Within r2SCAN+D3(BJ), the Al_i× defect in tetragonal Ag-Al compound Ag5Al (space group P4/mmm) (calculated in a cell of 24 atoms) is found to have a DOS within ~0.4 eV of E_F of 0.226 states/eV per atom.
The In_Te defect in β-O3Te (on 1 of 8 sublattice sites) was studied in rev-vdW-DF2 (remark: doubtful: it includes the strain energy of another functional's geometry), where its substitution energy equals 3.4 eV.
In2Al2P3As (space group Cmm2) was studied in DFT-r2SCAN, where its calculated largest E_g near the Fermi energy equals 1.617 eV and its calculated gap between the highest occupied and lowest unoccupied levels equals 1.617 eV.
SrCa3Ge2 (space group Pmc21) was studied in PET-OMat-S (machine-learned potential) (remark: without LO-TO splitting), where its ω_max(Γ) equals 205 cm^-1.